Calculated properties

InGa3AlP5 (R3m) by DFT (LDA) -> theoretical E_gap 1.1 eV
hexagonal GaTe (P63/mmc), sheet, 4 layers by PBE+D3(BJ) -> mean nearest-neighbor separation 2.564 Å, thickness between the outermost atoms 30.09 Å, average interlayer spacing 8.358 Å